Simulation summary

* BF3/cubic TaN(100) adsorption system (bare surface, distorted), 0.65 intact molecules per nm²: r²SCAN+rVV10 (remark: the thin slab distorts; the surface is metastable, as it has a lower form) shortest bond from adsorbate F to surface Ta 2.22 Å, shortest bond from adsorbate B to surface N 1.50 Å, largest change in B-F bond length on adsorption 0.179 Å